We ran HSE06@PBE on a Sr2BaO3(10-10) slab (#164) (6.4 Å slab) and found that its calculated bandgap energy is 1.50 eV.